We ran r²SCAN+rVV10//rev-vdW-DF2 on the step MoBr₂* + H* → MoBr* + HBr* on Mo₃Si(110) with Si termination (remark: this method puts whole depositions too far uphill) and found that its reaction energy for separately adsorbed reactants and products is 1.35 eV. We ran rev-vdW-DF2 on the conversion of surface-bound WCl₆ and SiH₃ into surface-bound WCl₅ and SiH₃Cl on W(110) (remark: this method puts whole depositions too far uphill) and found that its reaction energy for separately adsorbed reactants and products is -3.15 eV. When the reaction [C2H5O]* + MoCl5 → Cl* + [C2H5O]MoCl4 at a full inhibitor layer of ethanol (bound by EtOH + OH* → C2H5O* + H2O; 5.4 per nm²) on a-Al₂O₃ with an OH site density of 7.2 sites/nm² (lateral cell area: 1.11 nm²) is calculated with optB88-vdW//r²SCAN+rVV10 (remark: not checked against measurements; in the adsorbed product the ligand only bridges to the surface; one patch of a glass that a learned potential made; the slab has a lower form), the energy of the adsorbed products relative to the separated reactants is -1.90 eV. When the reaction O-H* + Ru(acac)2(CO)2 → O-Ru(acac)(CO)2* + Hacac (Ru(acac)2(CO)2 = bis(acetylacetonato)dicarbonylruthenium) on β-Si₃N₄(0001) surface with OH and NH densities of 6.0 and 6.0 nm⁻², respectively (lateral cell area: 1.50 nm²) is calculated with HSE06-D3(BJ)//r²SCAN+rVV10 (remark: not checked against measurements; the slab has a lower form), the energy of the adsorbed products relative to the separated reactants is -0.16 eV, the ΔE_r for non-interacting reactants going to non-interacting products is 0.63 eV, the reaction energy between isolated reactants and isolated products, surface annealed is 0.42 eV and the desorption energy of the gaseous by-product is 0.78 eV.